First-principles data

According to HISS + transition-state theory with r2SCAN prefactors, oxygen vacancy (V_O) in amorphous indium gallium zinc oxide with In:Ga:Zn = 2:1:1 (171-atom sample no. 5) (remark: a learned potential made the glass; not checked against measurements) has a lg(D / cm² s⁻¹) at 100 °C, Fermi level at EC, with trapping at charge 0 of -32.1, a lg(D / cm² s⁻¹) at 200 °C, Fermi level at EC, with trapping at charge 0 of -25.6, a lg(D / cm² s⁻¹) at 300 °C, Fermi level at EC, with trapping at charge 0 of -21.3 and a lg(D / cm² s⁻¹) at 400 °C, Fermi level at EC, with trapping at charge 0 of -18.3.

According to rev-vdW-DF2//r2SCAN+rVV10, MoO2Cl2 adsorbed on a full inhibitor layer of bis(dimethylamino)dimethylsilane (bound by SiMe2(NMe2)2 → SiC6H17N2* + ½ H2; 1.9 per nm²), less one molecule per cell, on Ru(0001) (clean surface) (1.57 nm² cell) (remark: not checked against measurements) has an adsorption energy for molecular (undissociated) adsorption, negative if favorable of -3.08 eV.

According to ωB97M-V//ωB97X-D3(BJ), gaseous Ru(NH2)2 (name: diamidoruthenium) (remark: a ground state's spin is unsure) has a 2S+1 (ground state) of 3.

At the DD-r2SCAN level, H_i in rutile germanium(IV) oxide in P42/mnm, #136 (in its lowest form at each charge) (remark: not checked against measurements) shows a relaxation volume of the defect with charge +1, electron chemical potential at the VBM of 2.9 Å³, a relaxation volume ΔV_rel of the +1 charge state, Fermi energy at the conduction band edge of 11.2 Å³, a biaxial strain coefficient of the formation energy ((001) plane, tensile strain positive) in charge state +1, Fermi energy at the valence-band maximum of -74 meV/%, a strain sensitivity of the defect formation energy under [100] uniaxial tensile stress, signed minimum over orientations (q = +1, Fermi level at VBM) of -61 meV/% and a formation energy change per unit tensile strain under [100] uniaxial stress, highest value over orientations, q = +1, EF at the valence band maximum of 22 meV/%.

According to r2SCAN+rVV10, HCl on amorphous Si2N2O with 1.7 NH2/nm², 3.4 OH/nm² and 3.4 NH/nm² (coverage 0.85 per nm², reacted: split into Cl (unbound) and H (on N), 1 Cl-H bond opened) (remark: not checked against measurements; one small patch, and a learned potential made the glass; the surface is metastable, as it has a lower form; other products may be lower) has an energy of reactive adsorption from the gas phase, negative for exothermic adsorption of -1.07 eV.

At the r2SCAN-D4/SMD//B3LYP-D4 level, the cleavage of the Ge–H bond in the SiGe cluster model Ge(SiH3)(OH)2–H by HF in aqueous solution (3 further explicit waters, etchant at 1 mol/L, direct path with no adduct) (remark: this method missed its lab check) shows a Gibbs free energy of association of the separated reactants into the reactant complex at 25 °C of 12.1 kJ mol⁻¹, a Gibbs free energy of activation for Ge–F bond formation, Ge–H bond cleavage and H transfer at 25 °C relative to the separated reactants of 88.5 kJ mol⁻¹ and a Gibbs free energy of the product complex relative to the separated reactants at 25 °C of -20.5 kJ mol⁻¹.

At the DD-PBE0 level, oxygen interstitial defect in a-In-Zn-O, In/Zn = 1/5 (at a site where it rests at charge 0 as a peroxide ion, with O bonded to In at 2.19 Å, Zn at 2.32 Å, and O bonded to Zn at 1.99 Å, Zn at 2.02 Å, In at 2.34 Å, Fermi level at the conduction band minimum, against ½O2) (remark: a learned potential made the glass; not checked against measurements, and a related check on crystals missed; one site in one model) shows a formation energy in charge state -2 of -1.92 eV.

At the B2GP-PLYP-D3(BJ)//ωB97X-D3(BJ) level, the unimolecular decomposition of Ru(O)H2(g) to Ru(O)H(g) and H(g) (remark: not checked against measurements) shows a dissociation energy at 0 K of 2.72 eV.

According to HSE06, a-InGaZnO (In:Ga:Zn = 3:2:1) with one O atom replaced by F (at an O site originally bonded to Ga at 1.91 Å, In at 2.17 Å, In at 2.21 Å, Zn at 2.24 Å, Fermi level at the conduction band minimum, against ½F2 and ½O2) (remark: a learned potential made the glass; not checked against measurements; one site in one model) has a formation energy in charge state +1 of -1.13 eV and a formation energy in charge state -1 of 0.87 eV.

At the CCSD(T)//ωB97X-D3(BJ) level, SiH(OH)⁻ formation by electron attachment to gas-phase Si(O)H(OH) with loss of a neutral oxygen atom (remark: not checked against measurements) shows a thermodynamic energy threshold E_thr at 0 K of 5.96 eV.

At the transition-state theory on optB88-vdW//r2SCAN+rVV10 level, the reaction SiH3Me → SiH2Me* + H* (SiH3Me = methylsilane) on bare Ge(100), with buckled dimers (p(2×2)) (1.28 nm² cell, gas at 10 Pa) (remark: r2SCAN+rVV10 missed its lab check on sticking probabilities; a lower path may exist; the product can fall back, so it assumes a further step that takes 1 s) shows a lg(r_net / s⁻¹) per site, competing pathways excluded, T = 150 °C of -2.8, a lg(r_net / s⁻¹) per site, competing pathways excluded, T = 250 °C of -2.0, a lg(r_net / s⁻¹) per site, competing pathways excluded, T = 350 °C of -1.9 and a lg(r_net / s⁻¹) per site, competing pathways excluded, T = 450 °C of -3.0.

At the optB88-vdW//r2SCAN+rVV10 level, the reaction O-[C4H12NSi]* + Ru(EtCp)2 → O-Ru(EtCp)* + [C4H12NSi]EtCp (Ru(EtCp)2 = bis(ethylcyclopentadienyl)ruthenium) at a full inhibitor layer of bis(dimethylamino)dimethylsilane (bound by SiMe2(NMe2)2 + H* → SiC4H12N* + C2H7N; 2.1 per nm²), less one molecule per cell, on amorphous SiO2 with 4.1 OH per nm² (1.45 nm² cell) (remark: not checked against measurements; a higher saddle may lie on the way; an unconfirmed saddle; one patch of a glass that a learned potential made; the reference layer relaxed to a lower form; the slab has a lower form) shows an energy of the transition state with respect to the separated reactants of 2.58 eV and an Ea from the adsorbed state of 3.87 eV.